Computed values

According to MACE-MPA-0 (machine-learned potential), Pb_In in ZrZnInAl [Pmmm] (1 in 8) has an energy of substitution of 0.80 eV.

At the DFT-PBEsol level, Ge_Si (8-fold site) in ScRh3Si7 [R-3c] (1 in 28) shows an energy of substitution of 0.45 eV.

According to DFT-PBEsol, W substituting for Nb in Zr3NbC2N2 [R-3m] (1 in 4) has an energy of substitution of 1.27 eV.

At the MACE-MPA-0 (machine-learned potential) level, Cu_Zn (site 2 of 2) in CdHgZn2Se4 [P1] (1 in 8) shows an energy of substitution of 1.03 eV.